DFT results

A random atom in amorphous indium-gallium oxide (1:2 In:Ga) (defects: none) was studied in LAK ΔSCF on r2SCAN geometries (remark: not checked against measurements; a learned potential made the glass), where its O 1s BE shift vs. the defect-free film's O mean (average of 64 sites) equals -0.02 eV, its Eb(O 1s, lowest of 64 sites) − Eb(O 1s, defect-free film mean) equals -0.88 eV, its ΔBE(O 1s) relative to the O mean in the defect-free film (max of 64 sites) equals 1.14 eV, its O 1s ΔBE spread (1σ over 64 sites) equals 0.45 eV, its O 1s BE shift vs. the defect-free film's O mean (average of the 12 sites with 3 Ga as bonded neighbors) equals 0.33 eV and its mean core-level binding-energy shift ΔEB of O 1s (16 sites bonded to 2 In and 1 Ga, zero at the O average of the defect-free film) equals -0.22 eV.
Within DD-PBE0 on HSE06 geometries, calcium at the yttrium position complexed with hafnium at the yttrium position (CaY–HfY) in cubic O3Y2 (charge -1, spin 1/2, on the Y site with 6 O at a mean 2.28 Å and the Y site with 6 O at a mean 2.28 Å, about C1 symmetry, nucleus: Y with 6 O at 2.24 to 2.38 Å, 3.8 Å from the atom with the most spin) (remark: hardly checked against measurements for such a metal; the orbital term is left out, and may be large; the isotropic part lacks core polarization) is found to have an isotropic part of the ⁸⁹Y hyperfine tensor of -29.3 MHz and an anisotropic ⁸⁹Y hyperfine parameter b (A∥ = a + 2b) of -3.17 MHz.
Within one-shot HSE06 on r2SCAN+rVV10 orbitals and geometries, a T-phase (P42/nmc) HfO2 (112) film with 7 layers of metal ions and vacuum on both sides (indices based on a 3.6 × 3.6 × 5.2 Å unit cell, bare surfaces) (remark: not checked against measurements; the k-mesh can miss a band edge) is found to have an EA (bulk band edge, mean of both faces) of 1.58 eV.
Sc on Zn's site in zinc-blende ZnSe [F-43m] (with the pure elements as reservoirs) was studied in DFT-HSE06 (remark: a hybrid suits this metal reservoir poorly; not checked against measurements), where its formation energy for EF in the middle of the band gap equals -1.65 eV, its energetically most favorable charge state, Fermi level halfway between VBM and CBM equals 1 e and its E_f(q = +1, EF = E_VBM) equals -2.86 eV.
the gas-phase dissociative ionization e⁻ + MgCp(CF3) → Mg(CF3)⁺ + Cp + 2 e⁻ was studied in r2SCAN-D4//ωB97X-D3(BJ) (remark: not checked against measurements), where its thermodynamic threshold (T = 0 K) equals 11.04 eV.
gaseous Y(NEtMe)2(OH) (name: bis(ethylmethylamido)(hydroxo)yttrium) was studied in ωB97M-V without VV10//ωB97X-D3(BJ), where its permanent electric dipole moment equals 0.69 D.
Within DFT-r2SCAN, the (100) CSi surface [F-43m] (19.6 Å slab exposing Si on one surface and C on the other, cut between planes 1.09 Å apart, 4.35 × 4.35 Å reconstructed surface mesh) (remark: may depend on the slab's thickness; may be a surface state) is found to have a vacuum level minus highest occupied level on the face cleaved with Si outermost of 5.59 eV and a vacuum level minus highest occupied level on the face cleaved with C outermost of 5.70 eV.
Within DFT-HSE06, Mn on Ga's site in wurtzite GaN [P63mc] (charge +1, spin 3/2, about Cs symmetry, nucleus: Ga with 4 N at 1.93 to 2.00 Å, 3.16 Å from the atom with the most spin, mean of 2 alike) (remark: the isotropic part lacks core polarization) is found to have a ⁶⁹Ga isotropic hyperfine coupling of 13.7 MHz and an axial hyperfine coupling constant b of ⁶⁹Ga (with A∥ = a + 2b) of 0.76 MHz.
A Ga atom (bonded to 4 O; 3.00 Å from the defect) at an O vacancy (charge +2; the missing O was bonded to 3 Ga; nearest metals Ga at 1.9 Å, Ga at 2.2 Å, Ga at 2.3 Å, Ga at 3.0 Å and Ga at 3.5 Å) in amorphous Ga-Zn oxide (Ga:Zn = 5:1) was studied in DFT-r2SCAN (remark: such values missed their lab check; a learned potential made the glass), where its C_Q(⁷¹Ga) equals -17.5 MHz and its quadrupolar asymmetry parameter ηQ equals 0.60.
Within LDA on r2SCAN+rVV10 geometries, a Pbcn TiO2 (001) slab model (α-PbO2 prototype, 6 cation layers, no substrate) (indexing cell 4.5 × 5.5 × 4.9 Å, surface cell 2×1, HF coverage per face: 2 per 50 Å²) (remark: not checked against measurements; sensitive to the arrangement of H) is found to have a magnitude of the vacuum-level offset between the two faces of 0.00 eV.
Within r2SCAN with half a core hole, an O atom (neighbours Zn at 1.86 Å (which has 3 O), In at 2.15 Å (6 O), In at 2.17 Å (6 O), In at 2.31 Å (5 O); 2.54 Å from the defect) at an O vacancy (charge 0; the missing O was bonded to 2 In, 1 Ga and 1 Zn; nearest metals Ga at 1.7 Å, In at 2.1 Å, In at 2.4 Å, Zn at 2.7 Å and Zn at 2.9 Å) in In-Ga-Zn oxide (amorphous, 2:1:3 metal atomic ratio) (1 eV line broadening, absolute energy scale set by the measured peak of ZnO) (remark: such values missed their lab check; a learned potential made the glass; it may ionize in a larger cell) is found to have an O K-edge absorption onset at a cross section of 0.25 Mb of 531.49 eV, an O K-edge XAS intensity-weighted average energy (IWAE, 528–548 eV) of 538.65 eV, an O K-edge XAS peak position (1st of 3 peaks) of 534.0 eV, an energy of the 2nd of 3 peaks in the O K-edge XANES of 536.8 eV and an O K-edge photoabsorption peak location (no. 3 of 3) of 541.3 eV.
Within HSE06 on r2SCAN geometries, an O atom (bonded to 3 In and 1 Zn; 2.71 Å from the defect) at an O vacancy holding one H (charge +1; as H on metal; the missing O was bonded to 3 In; nearest metals In at 2.0 Å, In at 2.3 Å, In at 2.3 Å, Zn at 3.0 Å and In at 3.4 Å) in amorphous indium-zinc oxide (5:1 In:Zn) (remark: such values missed their lab check; a learned potential made the glass) is found to have a ¹⁷O QCC (C_Q) of -1.09 MHz.
A vacancy of Ga next to interstitial H in β-Ga2O3 [C2/m] (on the Ga site with 4 O neighbours at a mean 1.84 Å, net spin 1 μB at charge +1 and 2 μB at charge 0, in a metastable form at charge +1) was studied in HISS + one-dimensional multiphonon theory with HSE06 coupling (remark: may be a broken-symmetry spin state; one charge is never the lowest (negative U); the spin is unsure; the carrier's state changes on the way, so the curve is extrapolated; from an extrapolated curve; other routes probably dominate; such values missed their lab check badly, and real capture can be far faster), where its σn (direct multiphonon, 300 K, q = +1) equals 1.3e-23 cm².
One N2 molecule in a-MgAl2O4 (at one cell's bottleneck, in a ring of 5 Al, 1 Mg and 6 O atoms, centred 1.71 Å from the nearest atom of the undisturbed glass, closest contact N to O 2.21 Å) was studied in PBE0-D3(BJ) on r2SCAN+rVV10 geometries (remark: not checked against measurements; a learned potential made the glass; bonds of the glass change; the gas is partly an ion, which semilocal DFT favours; a lower path may be missing), where its ETS − E_gas for permeation (TS: highest point of the easiest path through the glass, gas: free-gas reference state) equals 3.84 eV and its overall diffusion barrier along the optimal minimum-energy path (MEP) through the glass, referenced to the lowest-energy site equals 3.13 eV.
The O atom (of those within 4 Å) whose 1s level changes most at an O vacancy (charge 0) in In-Ga-Zn oxide (amorphous, 5:1:3 metal atomic ratio) was studied in r2SCAN with half a core hole (remark: such values missed their lab check; a learned potential made the glass; some sites may ionize in a larger cell; some sites aren't minima in HSE06), where its 21-site average of the O K-shell photoabsorption threshold Eth (0.25 Mb crossing, 1 eV smearing, calibrated to the experimental ZnO peak position) equals 531.34 eV, its 21-site minimum of the O K-shell photoabsorption threshold Eth (0.25 Mb crossing, 1 eV smearing, calibrated to the experimental ZnO peak position) equals 530.35 eV, its O K-edge onset (σ = 0.25 Mb, 1 eV broadening, calibrated to expt. ZnO peak, max. of 21 sites) equals 532.43 eV, its 1σ dispersion in the onset position of the oxygen K absorption edge over 21 sites equals 0.51 eV, its average O K-edge XAS onset for the 6 atoms with 2 In and 1 Ga nearest neighbors (σ_abs = 0.25 Mb, 1 eV broadening, calibrated against the measured peak of ZnO) equals 531.53 eV and its average O K-edge XAS onset for the 5 atoms with 3 In and 1 Zn nearest neighbors (σ_abs = 0.25 Mb, 1 eV broadening, calibrated against the measured peak of ZnO) equals 530.78 eV.
A hydroxyl's H at interstitial H (charge -1; with two electrons trapped on metals) in In-Ga-Zn oxide (amorphous, 1:3:2 metal atomic ratio) was studied in LAK on r2SCAN geometries (remark: such values missed their lab check, which had only other elements; a learned potential made the glass; some sites may ionize in a larger cell; some sites include a lasting rearrangement of the glass; most sites are probably less stable than at charge +1), where its average absolute value of C_Q(²H) across the 4 O–H sites whose O has 1 In and 1 Zn bonded neighbors equals 0.255 MHz.
Within DFT-PBEsol, B diffusion along the Σ11 (332)[1-10] symmetric tilt grain boundary in bcc W (remark: the same calculation in r2SCAN missed its lab check) is found to have an interstitial B migration energy along [1-10] of 2.53 eV and an interstitial B migration energy along [11-3] of 1.05 eV.
Within r2SCAN+rVV10, (Ba,W)-codoped Hf0.5Zr0.5O2 in the non-polar Pbcn phase, with Ba on 3.12% and W on 3.12% of cation sites (0 GPa, Hf15Zr15BaWO64 quasirandom supercell, single configuration) is found to have a CN_eff(W) of 5.5, an average first-shell bond length of W of 1.907 Å, a CN_eff(O) of 2.8 and an average first-shell bond length of O of 2.082 Å.
The reaction N-SiCl3* + NH2 → N-SiCl2(NH2)* + Cl (ligand's substitution by a radical; following N-H* + SiCl4 → N-SiCl3* + HCl; the grafted Si is bonded to one NH of the surface) on β-phase Si3N4(0001) with surface group densities of 6.0 nm⁻² (NH2) and 6.0 nm⁻² (NH) (cell cross-section 1.50 nm² parallel to the surface) was studied in r2SCAN+rVV10 (remark: not checked against measurements), where its energy of the separated products relative to the separated reactants equals 0.16 eV, its overall reaction energy at the best site found, separated reactants to separated products equals 0.09 eV, its reaction energy to the adsorbed product state, referenced to the separated reactants, before desorption equals -1.25 eV and its E_des of the gaseous product equals 1.41 eV.
An O vacancy (charge +2; 0.4 Å into the orthorhombic Hf0.5Zr0.5O2 from the interface; nearest its centre are O at 2.2 Å, O at 2.3 Å and O at 2.3 Å) in a stack of orthorhombic Hf0.5Zr0.5O2(100) slab supported on non-crystalline SiO2 was studied in PBEsol on HSE06 geometries (remark: atoms' shifts narrowly missed their lab check; one small model of the interface; the alloy is an ordered stand-in), where its O 1s ΔBE due to the defect (initial state, single atom, r = 2.2 Å from the defect centre) equals 0.62 eV, its defect-induced O 1s core-level binding energy shift (initial-state approximation, single atom at 2.3 Å from the defect centre, lower-valued of 2 groups there) equals 0.50 eV, its defect-induced O 1s XPS binding energy shift in the initial-state approximation for the one atom of the higher-valued of 2 types located 2.3 Å from the center of the defect equals 0.59 eV, its Zr 3d ΔBE due to the defect (initial state, single atom, r = 2.3 Å from the defect centre) equals 0.56 eV, its Hf 4f ΔBE due to the defect (initial state, single atom, r = 2.4 Å from the defect centre) equals 0.27 eV and its O 1s ΔBE due to the defect (initial state, single atom, r = 2.5 Å from the defect centre) equals 0.32 eV.
Within BEEF-vdW on rev-vdW-DF2 geometries, an ordered monolayer of C6H6O (R-OH → RO* + ½ H2, R = phenyl) on bare Ni(111) (4.81 molecules per nm², 2 per cell) (remark: not checked against measurements; uncertain by about 0.2 μB) is found to have an adsorption-induced change in the spin magnetic moment of the ferromagnetic slab of 0.2 μB per molecule.
the cyclo[CCH2CH2CHCCH2CHCH] surface species on rhodium (100) was studied in rev-vdW-DF2, where its Bader charge on the adsorbate (net) equals -0.40 e, its ΔΦ (after minus before adsorption) at one adsorbate per 1.16 nm² equals -0.98 eV and its highest-frequency harmonic mode of the adsorbate equals 3009 cm^-1.
Within HISS + one-dimensional multiphonon theory with HSE06 coupling, arsenic at the zinc position (AsZn) in OZn (net magnetization 1 μB (q = +2), 0 μB (q = +1)) (remark: one charge is never the lowest (negative U); one vibration describes it poorly; near or past the s-wave limit, so it only shows fast capture; such values missed their lab check badly, and real capture can be far faster) is found to have a σn (direct multiphonon, 300 K, q = +2) of 8e-12 cm².
the reactant-side complex (gas-phase ligand exchange, Si(OCH3)4 + Zn(C2H5)2 → Si(CH2CH3)(OCH3)3 + Zn(C2H5)(CH3O)) (spin singlet) was studied in PBE0-D3(BJ)//ωB97X-D3(BJ) (remark: not checked against measurements), where its relative enthalpy ΔH at 298 K (isolated reactants taken as zero) equals -30.7 kJ mol⁻¹.